[optB86b-vdW] Mg4Pd5Bi4 [R3m] (remark: doubtful: it includes the strain energy of another functional's geometry): heat of formation = -0.5 eV/atom
[DFT-PBEsol] Cu5In [Cmmm]: heat of formation = 0.0 eV/atom
[DFT-PBEsol] PdCu19 [P4/mmm]: heat of formation = 0.0 eV/atom
[DFT-PBEsol] Hf4Si3Ge [Pm-3m]: heat of formation = -0.6 eV/atom
[hybrid DFT (HSE06)] CoNiAs [F-43m] (remark: doubtful: it includes the strain energy of another functional's geometry): heat of formation = 0.0 eV/atom
[DFT-PBEsol] Zn6Se5Te [P31m]: heat of formation = -0.6 eV/atom
[SevenNet-0 (machine-learned potential)] Ni5Ga2Si [I4/mmm]: heat of formation = -0.4 eV/atom
[OFR2] BaAgGaGe2 [I-4m2] (remark: doubtful: it includes the strain energy of another functional's geometry): heat of formation = -0.4 eV/atom
[MACE-MPA-0 (machine-learned potential)] Ga7BAs4Sb4 [Amm2]: heat of formation = -0.1 eV/atom
[DFT (LDA)] Na3Li3Zn2NiO6 [P31m] (remark: doubtful: it includes the strain energy of another functional's geometry): heat of formation = -1.8 eV/atom
[DFT (r2SCAN)] MgZnCdS2Se [Cc]: heat of formation = -1.1 eV/atom
[DFT (r2SCAN)] ScIr2Ga4 [R-3m]: heat of formation = -0.7 eV/atom